Computed values

| Compound | System | Theory | Maximum Hirshfeld atomic spin population among the single-atom O ligands at the Ru centre | net Hirshfeld spin on each coordinated OH group |
|---|---|---|---|---|
| gaseous RuO2(OH)2⁺ | doublet, cation of: dihydroxodioxoruthenium | ωB97X-D3(BJ) | 0.65 | 0.00 |